DFT results

scandium iodate (R3̄, no. 148) / r2SCAN+rVV10 / hydrostatic pressure coefficient of the energy gap -52.7 meV/GPa / theoretical slope of Eg versus the natural logarithm of volume 2.13 eV / theoretical derivative of the smallest direct gap with respect to ln V 1.70 eV / bulk modulus B 40.4 GPa
Mg₃IrH₅ (C2, no. 5) / r2SCAN shifted to the HSE06 gap / principal index of refraction at λ = 589 nm with vibration direction 47° from c 2.65 / refractive index at 589 nm for light polarized along b 3.01 / 589 nm refractive index along an indicatrix axis inclined at 20° to a 3.79
Ca₁₀Pt₇Ge₃ (P6₃/mcm, no. 193) / r²SCAN / avg. Bader vol. (Ca) 14.8 Å^3 / avg. Bader vol. (Pt) 34.5 Å^3 / avg. Bader vol. (Ge) 24.6 Å^3
TcBe₈Al₃ (P3m1, no. 156) / r²SCAN / abs. cross section per particle volume (small sphere in water, 400–700 nm) 10 μm²/μm³ / abs. cross section per particle volume (small sphere in water, 700–1350 nm) 3.7 μm²/μm³
Mn₂O₂Se (I4/mmm, no. 139) / r²SCAN / avg. Bader vol. (Mn) 9.4 Å^3 / avg. Bader vol. (O) 11.9 Å^3 / avg. Bader vol. (Se) 24.9 Å^3
BaMgZnGa (R3m, no. 160) / r²SCAN / intraband plasma frequency 3.47 eV / rms Fermi velocity ⟨v_F²⟩^(1/2) 4.43 ×10⁵ m/s / ρλ 20.2 ×10⁻¹⁶ Ω m² / ωp,min 2.54 eV / ωp,max 3.85 eV / best-axis ρλ 16.6 ×10⁻¹⁶ Ω m²
KTi2Br8 (P-1) / r2SCAN+U+rVV10 / paramagnetic Curie–Weiss temperature 0.048 K
AcCrO4 (I41/amd) / r2SCAN+U / hole effective mass in the ab plane 5.0 m_e / mh* along c 5.5 m_e
AgCu5F12 (P-1) / r²SCAN / elastic stiffness constant C45 -1.8 GPa / elastic stiffness constant C46 -14.1 GPa / elastic stiffness constant C56 -1.6 GPa
PuCm₂O₆ (P3̄m1, no. 164) / r²SCAN / average volume per atom 13.2 Å3/atom
Sr₈Co₃N₈ (C2/m, no. 12) / r²SCAN / largest sphere-integrated spin magnetic moment 2.12 μ_B
Hf₃AlC (Cmcm, no. 63) / r²SCAN / B0 151 GPa
Ra2LaWO6 (R-3m) / r2SCAN+U / W spin moment magnitude (with SOC) 0.41 μ_B
Y₂SbSe (Pmmn, no. 59) / r2SCAN+rVV10 / avg. Bader vol. (Y) 16.5 Å^3 / avg. Bader vol. (Sb) 40.1 Å^3 / avg. Bader vol. (Se) 33.3 Å^3
Li₆Mn₂O₅F₂ (P1, no. 1) / r2SCAN+U / average volume per atom 9.3 Å3/atom
Ca₅Pd (Pmma, no. 51) / r²SCAN / intraband plasma frequency 2.70 eV / rms Fermi velocity ⟨v_F²⟩^(1/2) 3.54 ×10⁵ m/s / ρλ 25.8 ×10⁻¹⁶ Ω m² / ωp,min 2.64 eV / ωp,max 2.76 eV / best-axis ρλ 25.0 ×10⁻¹⁶ Ω m²